Calculated properties

monoclinic Rb2Sb4O11 in C2/m / r²SCAN shifted to the HSE06 gap / refractive index at long wavelengths: 1.76 / electronic permittivity: 3.10 / refractive index at 589 nm: 1.79 / birefringence at long wavelengths: 0.030 / birefringence at 589 nm: 0.032 / Abbe number: 38
orthorhombic Ba2FeS3 in Pnma / r²SCAN+rVV10 / largest spin moment within a sphere: 3.24 μB / best other order less best altermagnet: -25 meV per magnetic atom
La2Ir4Ga3Ge in P-4m2 / r²SCAN / states at the Fermi level per eV per atom of its element (La 5d): 0.62 / states at the Fermi level per eV per atom of its element (La 4f): 0.097 / states at the Fermi level per eV per atom of its element (Ir 5d): 0.43 / states at the Fermi level per eV per atom of its element (Ga 4s): 0.055 / states at the Fermi level per eV per atom of its element (Ga 4p): 0.32 / states at the Fermi level per eV per atom of its element (Ge 4s): 0.040
trigonal K2Hf(AsO4)2 in P-3 / r²SCAN / energy above hull: 0.0 meV/atom / cohesive energy: 5.01 eV/atom / density: 3.98 g/cm³ / formation energy with spin-orbit coupling: -2.201 eV/atom